DFT results

compound & functional & result \\
\hline
gas-phase oxidative addition of GeH4 to Pt(CH3)2(CO) to form PtH(GeH3)(CH3)2(CO) & ωB97X-D3(BJ) & Hirshfeld atomic charge on platinum in reactant 1 0.26 e; r(Ge-H) for the reacting bond of reactant 2 1.53 Å; Mayer bond order of the reacting Ge-H bond in the second reactant 0.96; q(Ge) (Hirshfeld, second reactant) 0.24 e \\
the gas-phase oxidative addition Pt(CH3)2(CO)2 + SiH2Cl2 → Pt(SiH2Cl)(CH3)2Cl(CO)2 & ωB97X-D3(BJ) & Hirshfeld atomic charge on platinum in reactant 1 0.27 e; r(Si-Cl) for the reacting bond of reactant 2 2.04 Å; Mayer bond order of the reacting Si-Cl bond in the second reactant 1.18; q(Si) (Hirshfeld, second reactant) 0.35 e \\